| Crystal | Symmetry | Case | Method | Result |
|---|---|---|---|---|
| TiNbO4 | - | slab model of the (100) surface, thickness ≈ 10 Å, indexed as {110} in the underlying tetragonal cell, Se substituted for the outermost O | DFT-PBEsol | mean distance to the nearest neighbour 2.024 Å; height between the outermost atoms 10.88 Å; distance from a replaced site to the nearest atom of the rest of the film 2.511 Å |
| (10-10)-oriented NbReSi surface | No. 189 | 17.7 Å slab | DFT-PBEsol | mean distance to the nearest neighbour 2.509 Å; distance between the film's outermost nuclei 16.13 Å; shortest distance between two atoms 2.349 Å |
| (110)-oriented TiTaSi4 surface | No. 22 | 6.2 Å slab | DFT-r2SCAN | mean distance to the nearest neighbour 2.437 Å; distance between the film's outermost nuclei 5.637 Å; shortest distance between two atoms 2.366 Å |
| HfSSe | No. 12 | free-standing 2D crystal, 2-layer slab | r2SCAN+D3(BJ) | mean distance to the nearest neighbour 2.573 Å; height between the outermost atoms 9.265 Å; mean spacing of the layers 6.093 Å |
| (010)-oriented Ga3Al2P4As surface | No. 8 | 5.8 Å slab | DFT-PBEsol | mean distance to the nearest neighbour 2.348 Å; distance between the film's outermost nuclei 4.481 Å; shortest distance between two atoms 2.314 Å |
| 1T-CrTe2 | No. 164 | free-standing 2D crystal, 5-layer slab | rev-vdW-DF2 | mean distance to the nearest neighbour 2.684 Å; height between the outermost atoms 27.59 Å; mean spacing of the layers 6.104 Å |
| (001)-oriented RuIn3 surface | No. 136 | 10.9 Å slab | DFT-r2SCAN | mean distance to the nearest neighbour 2.677 Å; distance between the film's outermost nuclei 10.56 Å; shortest distance between two atoms 2.635 Å |
| hexagonal CsMgCl3 | P63/mmc | (11-20) surface, 7.5 Å film | DFT-PBE | mean distance to the nearest neighbour 2.694 Å; distance between the film's outermost nuclei 6.747 Å; shortest distance between two atoms 2.445 Å |